First-principles data

At the RPBE//rev-vdW-DF2 level, the reaction MoCp(NO)* → Mo(Cp)* + NO* on Mo(110) (remark: only an estimate, as no saddle converged) shows a transition-state energy relative to the adsorbed reactant of 0.86 eV.
At the optB88-vdW//rev-vdW-DF2 level, CH3CH(CH3)NCH2(ads) → CH3CH(CH3)NCH(ads) + H(ads) on CoAl(110) with mixed Al/Co termination (remark: the same calculation in rev-vdW-DF2 missed its lab check) shows a transition-state energy relative to the adsorbed reactant of 0.06 eV and an apparent activation barrier, referenced to the gas-phase reactant of -1.96 eV.
According to optB88-vdW//rev-vdW-DF2, dissociation of adsorbed CH3N(CH2)CHCHN(CH2)CH3 into adsorbed CH3N(CH2)CHCHN(CH2)CH2 and an adsorbed H atom on Ni-terminated δ-Ni2Si(100) (axes b < a < c) (remark: the same calculation in rev-vdW-DF2 missed its lab check) has a transition-state energy relative to the adsorbed reactant of 1.14 eV.
According to rev-vdW-DF2, the reaction (Cp)* → CHCHCHCHCH* on Rh(111) precovered with 9.9 O per nm² (simulation cell of 1.01 nm² in the surface plane) (remark: this method missed its lab check on clean surfaces' barriers; the layer rearranges into a higher form than its reference, and a lower one may exist; the search may have missed a lower arrangement of the layer) has a transition-state energy relative to the adsorbed reactant of 1.69 eV, a reverse activation barrier from the adsorbed product of 0.23 eV and a ΔEa,app (covered − clean), with gas-phase reference states of 1.89 eV.
According to RPBE//rev-vdW-DF2, the elementary step CCHNC* → CHC* + CN* on CoSi(100) with mixed Co/Si termination has a transition-state energy relative to the adsorbed reactant of 0.92 eV.
According to r2SCAN+rVV10//rev-vdW-DF2, the reaction CH2CHCHC* → CHCHCHC* + H* on Al/Rh-terminated RhAl(110) (remark: the same calculation in rev-vdW-DF2 missed its lab check) has a transition-state energy relative to the adsorbed reactant of 0.79 eV.
At the optB88-vdW//rev-vdW-DF2 level, CCCCO(ads) → CCC(ads) + CO(ads) on Ru(10-11) (remark: the same calculation in rev-vdW-DF2 missed its lab check) shows a transition-state energy relative to the adsorbed reactant of 0.38 eV.
According to rev-vdW-DF2, RuCl(CO)* dissociation to RuCl* and CO* on the Al-terminated RuAl(100) surface at a precoverage of 5.6 C nm⁻² (simulation cell of 1.07 nm² in the surface plane) (remark: this method missed its lab check on clean surfaces' barriers; the surface itself rearranges; the layer rearranges into a higher form than its reference, and a lower one may exist; the barrier may be too high, as the path starts above the reactants' lowest state; the barrier may be too low, as DFT didn't follow the whole path) has a transition-state energy relative to the adsorbed reactant of 1.50 eV and a reverse activation energy relative to the separately adsorbed products of 1.22 eV.
At the r2SCAN+rVV10//rev-vdW-DF2 level, CH3C(CH2)CH3(ads) → CH3C(CH2)CH2(ads) + H(ads) on Si-terminated tetragonal MoSi2(112) (remark: the same calculation in rev-vdW-DF2 missed its lab check) shows a transition-state energy relative to the adsorbed reactant of 0.81 eV and an apparent activation barrier, referenced to the gas-phase reactant of -0.53 eV.
At the RPBE//rev-vdW-DF2 level, SiFN(CH3)2(a) → SiN(CH3)2(a) + F(a) on the Si-terminated (111) face of TiSi2, Strukturbericht C54 shows a transition-state energy relative to the adsorbed reactant of 0.65 eV.
At the RPBE//rev-vdW-DF2 level, the formation of surface-bound ethylcyclopentadienyl and SiI2 from adsorbed cyclo[C(CH2CH3)(SiI2)CHCHCHCH] on the mixed Ni–Si termination of NiSi(111) shows a transition-state energy relative to the adsorbed reactant of 0.44 eV.
At the rev-vdW-DF2 level, the reaction CHCH(C)O* → CHCHO* + C* on Ir(211) (remark: this method missed its lab check) shows a transition-state energy relative to the adsorbed reactant of 0.56 eV.
At the rev-vdW-DF2 level, the reaction Al(CH3)2Cl* → Al(CH3)2* + Cl* on Al-terminated θ-CuAl2(001) precovered with 10.9 N per nm² (1.46 nm² cell) (remark: this method missed its lab check on clean surfaces' barriers; the surface itself rearranges; may include a further rebuilding of the surface) shows a transition-state energy relative to the adsorbed reactant of 0.88 eV and a reverse activation energy relative to the separately adsorbed products of 0.14 eV.
According to RPBE//rev-vdW-DF2, the reaction Ni(iPr-dad)2* → Ni(iPr-dad)* + iPr-dad* on Si-terminated NiSi2(111) (iPr-dad: 1,4-diisopropyl-1,4-diazabutadiene) (remark: the path may rise further; only an estimate, as no saddle converged; the reactant is unbound in this method, so this means little) has a transition-state energy relative to the adsorbed reactant of 0.96 eV.
At the rev-vdW-DF2 level, cyclo[CH2CH2CH2CH2CH2CH2]* + * → cyclo[CH2CH2CH2CH2CH2CH]* + H* over Cu(111) (remark: this method missed its lab check) shows a transition-state energy relative to the adsorbed reactant of 1.45 eV and an apparent activation barrier, referenced to the gas-phase reactant of 0.95 eV.
At the r2SCAN+rVV10//rev-vdW-DF2 level, Br–H bond scission of HBr* to Br* + H* over the Si termination of Mo3Si(110) (remark: the same calculation in rev-vdW-DF2 missed its lab check) shows a transition-state energy relative to the adsorbed reactant of 0.06 eV and an apparent activation barrier, referenced to the gas-phase reactant of -0.34 eV.
According to r2SCAN+rVV10//rev-vdW-DF2, the reaction Ni(cyclo[CCHCHCHCH])(Cp)* → Ni(Cp)* + cyclo[CCHCHCHCH]* on Al/Ni-terminated NiAl(110) (remark: the same calculation in rev-vdW-DF2 missed its lab check; the saddle has no imaginary mode on a rigid slab) has a transition-state energy relative to the adsorbed reactant of 0.52 eV.
According to r2SCAN+rVV10//rev-vdW-DF2, the surface reaction SiH2N(CH3)2_ads → SiHN(CH3)2_ads + H_ads on single-crystal W(110) (remark: the same calculation in rev-vdW-DF2 missed its lab check) has a transition-state energy relative to the adsorbed reactant of 0.08 eV.
According to rev-vdW-DF2, the decomposition of adsorbed Ta(N(CH3)2) to an adsorbed Ta atom and adsorbed N(CH3)2 on the Si-terminated (10-12) surface of TaSi2 (remark: this method missed its lab check; the surface itself rearranges) has a transition-state energy relative to the adsorbed reactant of 1.22 eV.
According to optB88-vdW//rev-vdW-DF2, the fragmentation of adsorbed SiClN(CH3)2 into N(CH3)2 and SiCl adspecies on Si-terminated t-WSi2(112) (remark: the same calculation in rev-vdW-DF2 missed its lab check) has a transition-state energy relative to the adsorbed reactant of 0.16 eV.
According to rev-vdW-DF2, the elementary step Ta(NH3)F3* → Ta(NH2)(HF)F2* on the N termination of ε-TaN(10-11) (remark: this method missed its lab check; the saddle has no imaginary mode on a rigid slab; a lower path, on which other bonds change too, may exist) has a transition-state energy relative to the adsorbed reactant of 1.98 eV.
At the RPBE//rev-vdW-DF2 level, CHNH2* -> CHNH* + H* on PtSi(011) with Si termination, in the b < a < c setting shows a transition-state energy relative to the adsorbed reactant of 0.77 eV.
According to r2SCAN+rVV10//rev-vdW-DF2, the reaction SiHOC(CH3)(CHC(CH3)(O))* → acac* + SiH* on Ni(111) (acac: acetylacetonate) (remark: the same calculation in rev-vdW-DF2 missed its lab check) has a transition-state energy relative to the adsorbed reactant of 0.71 eV.
According to optB88-vdW//rev-vdW-DF2, TiCl3* → TiCl2* + Cl* on the Al-terminated Al3Ti(110) surface (remark: the same calculation in rev-vdW-DF2 missed its lab check) has a transition-state energy relative to the adsorbed reactant of 0.36 eV.